Calculated properties

CuO [P42/mmc], (101) surface, 10.1 Å film by DFT (PBEsol) → surface energy 0.76 J m⁻²
OSeZr(001) slab [P213], t_film = 5.8 Å by DFT (PBE) (remark: doubtful: it includes the strain energy of another functional's geometry) → surface energy 0.99 J m⁻²
β-N4Sn3(0001) slab, t_film = 8.6 Å by PET-OMAD-S (machine-learned potential) → surface energy 1.67 J m⁻²
AlGeNa(100) slab [P4/nmm], t_film = 8.4 Å by PET-OMat-S (machine-learned potential) → surface energy 0.55 J m⁻²
BaSi [Cmcm], (100) surface, 4.9 Å film by DFT (r2SCAN) → surface energy 0.73 J m⁻²
FeS2Ti(10-10) slab [P-3m1], t_film = 8.7 Å by vdW-DF2 (remark: doubtful: it includes the strain energy of another functional's geometry) → surface energy 0.59 J m⁻²
zinc-blende CdTe [F-43m], (110) surface, 20.6 Å film by PET-OMAD-S (machine-learned potential) → surface energy 0.26 J m⁻²
Ag2NiSn(100) slab [P4/nmm], t_film = 4.2 Å by DFT (PBE) → surface energy 0.98 J m⁻²
CsRbCl2 [P4/mmm], (110) surface, 13.5 Å film by PBE+D3(BJ) (remark: doubtful: it includes the strain energy of another functional's geometry) → surface energy 0.16 J m⁻²
BaH2(001) slab [Pnma], t_film = 15.5 Å by PET-OMat-S (machine-learned potential) → surface energy 0.42 J m⁻²
Ti3CN2 [P-3m1], (10-10) surface, 10.5 Å film by DFT (PBE) → surface energy 2.95 J m⁻²
Sr2N [R-3m], (11-20) surface, 9.5 Å film by DFT (LDA) (remark: doubtful: it includes the strain energy of another functional's geometry) → surface energy 0.92 J m⁻²
ZnSiPAs [Cc], (010) surface, 3.9 Å film by DFT (PBEsol) → surface energy 0.69 J m⁻²
Ta2W(010) slab [Fmmm], t_film = 11.5 Å by PET-OMAD-S (machine-learned potential) → surface energy 2.80 J m⁻²
CoScTe(110) slab [F-43m], t_film = 8.4 Å by DFT (PBEsol) → surface energy 1.39 J m⁻²
BrCsI5RbSi(010) slab [Imm2], t_film = 7.9 Å by DFT (LDA) (remark: doubtful: it includes the strain energy of another functional's geometry) → surface energy 0.14 J m⁻²
S2ScTl(11-20) slab [P63/mmc], t_film = 3.7 Å by DFT (r2SCAN) → surface energy 0.43 J m⁻²
AlInN2(010) slab [Pna21], t_film = 6.6 Å by DFT (PBEsol) → surface energy 1.86 J m⁻²
AuIn4Pt(11-20) slab [R-3m], t_film = 4.6 Å by DFT (PBE) → surface energy 0.62 J m⁻²
alpha-quartz GeO2 [P3221], (0001) surface, 5.7 Å film by rigid-ion Morse (force field) → surface energy 2.29 J m⁻²
MnP-type GeNi(100) slab, t_film = 10.8 Å by SevenNet-l3i5 (machine-learned potential) → surface energy 1.33 J m⁻²
FeMnNiPt(110) slab [P4mm], t_film = 11.4 Å by DFT (r2SCAN) (remark: doubtful: it includes the strain energy of another functional's geometry) → surface energy 2.04 J m⁻²
Hf2ZrCN2 [I4/mmm], (001) surface, 20.8 Å film by DFT (PBE) → surface energy 1.26 J m⁻²
MoW4(0001) slab [R-3m], t_film = 4.6 Å by PET-OMat-S (machine-learned potential) → surface energy 3.51 J m⁻²
Hf [Fm-3m], (110) surface, 18.7 Å film by DFT (PBEsol) → surface energy 1.93 J m⁻²
Au3Li [Pm-3m], (111) surface, 4.6 Å film by PW91 (remark: doubtful: it includes the strain energy of another functional's geometry) → surface energy 0.56 J m⁻²
alpha-CTa2(10-10) slab [P-3m1], t_film = 5.4 Å by MACE-MPA-0 (machine-learned potential) → surface energy 3.14 J m⁻²
CuAu-type NiPt(110) slab, t_film = 5.7 Å by vdW-DF-C09 (remark: doubtful: it includes the strain energy of another functional's geometry) → surface energy 2.90 J m⁻²
O2Si(100) slab [I41/amd], t_film = 3.5 Å by DFT (LDA) (remark: doubtful: it includes the strain energy of another functional's geometry) → surface energy 1.26 J m⁻²; vs experiment: O2Si (phase not stated): mean surface energy = 0.307 J/m² (silica)
HfSnO4 [P-421m], (100) surface, 9.7 Å film by MACE-MPA-0 (machine-learned potential) → surface energy 1.10 J m⁻²
Ca2CuO3(001) slab [Immm], t_film = 12.0 Å by MACE-MPA-0 (machine-learned potential) → surface energy 0.73 J m⁻²
beta-NaFeO2-type MgN2Si(100) slab, t_film = 13.2 Å by DFT (PBE) (remark: doubtful: it includes the strain energy of another functional's geometry) → surface energy 1.89 J m⁻²